Calculated properties

Within HSE06+D3, AgAlSnSe4 in I-4 is found to have a formation energy of -0.57 eV per atom.
Within a hydrogen-like model (on r2SCAN's band mass), the point defect Mg_In in ordered In0.25Al0.75P in P-43m (remark: a hydrogen-like estimate) is found to have a defect's acceptor level, above the valence-band top of 0.14 eV and a defect's deepest level, from the nearer band edge of 0.14 eV.
Experimentally, AlCuGeSe4 (tetragonal) has a band gap of 2.25 eV. Within DD-r2SCANH with spin-orbit coupling, AlCuGeSe4 in I-4 is found to have a calculated band gap of 1.99 eV.
Within r2SCAN, against HSE06's band edges, Ta on Lu's site in LuTaO4 in P2/c is found to have a defect's donor level, below the conduction-band bottom of 0.90 eV, a defect's acceptor level, above the valence-band top of 4.98 eV and a defect's deepest level, from the nearer band edge of 1.66 eV.